First-principles data

crystal  space group  theory  result
In5Rh4Ni  No. 123  r²SCAN  electric field gradient (EFG) Vzz at nickel nuclei -1.41 ×10²¹ V/m²; Ni-site field-gradient asymmetry parameter 0.00; Ni quadrupolar coupling magnitude 5.54 MHz; highest-frequency Ni NQR line 2.77 MHz
ZnCs4P2  No. 166  HSE06  computed band gap 1.6 eV
Ni5YSb3  No. 63  r²SCAN  small-sphere absorption in water over the 400–700 nm range 18 μm²/μm³; small-sphere absorption in water over the 700–1350 nm range 6.6 μm²/μm³
LaRhGa4  Pmma  r²SCAN  5d-projected local density of states at the Fermi level per eV per lanthanum atom 0.38; 4f-projected local density of states at the Fermi level per eV per lanthanum atom 0.085; 4d-projected local density of states at the Fermi level per eV per rhodium atom 0.23; 4s-projected local density of states at the Fermi level per eV per gallium atom 0.075; 4p-projected local density of states at the Fermi level per eV per gallium atom 0.13
Fe4CoRh3  P4/mmm  r²SCAN  computed band gap 0.0 eV
Al4Zn5  No. 139  r²SCAN  small-sphere absorption in water over the 400–700 nm range 5.4 μm²/μm³; small-sphere absorption in water over the 700–1350 nm range 0.74 μm²/μm³
InNaRb2P2  No. 72  r2SCAN+rVV10  computed band gap 1.5 eV
Mn7Cr2Zr3  No. 166  r²SCAN  Mn–Mn nearest-neighbor distance 2.51 Å; closest Cr–Mn contact distance 2.52 Å; closest Zr–Mn contact distance 2.97 Å; closest Zr–Cr contact distance 3.05 Å
RbAgPaTe3  Cmcm  r2SCAN+rVV10  Pa-site μ_spin magnitude (incl. SOC) 0.99 μB
Rh4CaB  No. 191  r²SCAN  real part of the dielectric function at 633 nm -9.9; imaginary part of the relative permittivity at 633 nm 23
SnEuF7  No. 4  r²SCAN  total magnetic moment per atom 0.7 μB/atom
AuAg3Ba2Sb4  No. 115  r2SCAN+rVV10  calculated density 7.98 g cm⁻³